Simulation summary

- cubic MoSI (F-43m, #216): r²SCAN E_f -0.73 eV/atom
- hexagonal Sc2Ca3S5 (P63/mmc, #194): r2SCAN+rVV10 E_f -2.31 eV/atom
- SrAg4Bi2 (R-3m): optB86b-vdW E_f -0.21 eV/atom
- RhIrS3 (R-3): r2SCAN+rVV10 E_f -0.58 eV/atom